First-principles data

## OH-terminated amorphous SiO2 (4.1 OH nm⁻²), reaction O-H* + HfCp(NMe2)3 → O-Hf(C5H5)(NMe2)2* + HNMe2 (HfCp(NMe2)3 = (cyclopentadienyl)tris(dimethylamido)hafnium) at a full inhibitor layer of butyl(dimethylamino)dimethylsilane (bound by SiMe2(nBu)(NMe2) + H* → SiC6H15* + C2H7N; 2.1 per nm²), 1.45 nm² supercell
optB88-vdW//r2SCAN+rVV10 results
remark: not checked against measurements; an unconfirmed saddle; one patch of a glass that a learned potential made; the slab has a lower form
E_TS − E(separated reactants): -0.08 eV
activation barrier relative to the adsorbed state: 1.02 eV
inhibitor-induced shift in transition-state energy (inhibited minus uninhibited surface, each at its best site): 1.82 eV

## bare Ru(0001), reaction HfCp(OMe)3 → C8H13HfO3* + H* (by C-H scission; HfCp(OMe)3 = (cyclopentadienyl)trimethoxohafnium) at a full inhibitor layer of butanethiol (bound by BuSH → C4H9S* + ½ H2; 5.7 per nm²), less one molecule per cell,, 1.57 nm² cell
r2SCAN+rVV10 results
remark: not checked against measurements; an unconfirmed saddle
E_TS − E(separated reactants): 0.65 eV
activation barrier relative to the adsorbed state: 1.39 eV
inhibitor-induced shift in transition-state energy (inhibited minus uninhibited surface, each at its best site): 3.13 eV